hexagonal lanthanum(III) oxide (No. 164), Mn_{La} center, charge +1, spin 3/2, about Cs symmetry, nucleus: La with 7 O at 2.35 to 2.71 Å, 4.02 Å from the atom with the most spin, mean of 2 alike / r²SCAN on HSE06 geometries (remark: hardly checked against measurements for such a metal; this charge is never the stable one; the isotropic part lacks core polarization) / isotropic ¹³⁹La hyperfine coupling a: 8.03 MHz / axial ¹³⁹La hyperfine coupling b (A∥ = a + 2b): 0.86 MHz